Computed values

HSEsol gives orthorhombic strontium cerium oxide an average volume per atom of 15.4 Å³/atom. r2SCAN meta-GGA gives tetragonal Fe<sub>8</sub>Al [I4/mmm, No. 139] a largest atom-resolved magnetic moment of 2.77 μ_B, a saturation magnetisation μ_0M_s of 2.24 T, an absolute spin polarisation at the Fermi level of 47 % and an energy by which FM order is favored over the best competing order of 218 meV per magnetic atom. HSE06 hybrid DFT predicts that monoclinic PaSbO<sub>5</sub> [C2/c, No. 15] has an average volume per atom of 14.0 Å³/atom. r2SCAN meta-GGA predicts that the (112) surface of HfNiSi [Pnma] (no spin) has a work function of 4.29 eV.